At the r²SCAN+U level, eldfellite (sodium ferric sulfate) shows an average Bader charge of Na of 0.92 e, an average Bader charge of Fe of 2.07 e, an average Bader charge of S of 4.10 e and an average Bader charge of O of -1.40 e.
At the r²SCAN level, SrRhGa₂ (Pnma, orthorhombic) shows an average Bader charge of Sr of 1.31 e, an average Bader charge of Rh of -1.08 e and an average Bader charge of Ga of -0.12 e.
According to r²SCAN, ordered Ta₂.₅Nb₀.₅Rh (P4̄m2, tetragonal) has an average Bader charge of Ta of 0.60 e, an average Bader charge of Nb of 0.67 e and an average Bader charge of Rh of -1.82 e.
At the r²SCAN level, KSc(SO₄)₂ (P3̄m1, trigonal) shows an average Bader charge of K of 0.91 e, an average Bader charge of Sc of 2.24 e, an average Bader charge of S of 4.14 e and an average Bader charge of O of -1.43 e.